According to HSE06, HgCdSSe [R3m, No. 160] has a computed smallest direct gap of 0.745 eV and a hole mass (harmonic mean over directions) of 0.185 m_e. At the HSE06 level, RaInO6I [P312] shows a computed smallest direct gap of 3.968 eV. According to r2SCAN50, LiYPtSi [F-43m, No. 216] has a computed smallest direct gap of 3.886 eV. According to GLLB-SC, phosphorus(III) chloride (PCl₃) [P6₃, No. 173] (at p = 0.5 GPa) has a computed smallest direct gap of 6.360 eV.